Computed values

Formula & Space group & Theory & Result \\
\hline
La₃YGePTe₂ & #6 & PET-OMat-S (machine-learned potential) & bulk modulus B 59 GPa \\
Zn₂Cd₃S₂Te₃ & #44 & hybrid DFT (HSE06) & highest Gamma-point phonon wavenumber of the calculated cell 288.0 cm^-1; formation energy referenced to the Imm2 phases of Cd₅S₂Te₃ and Zn₅S₂Te₃ -2.549 meV per atom \\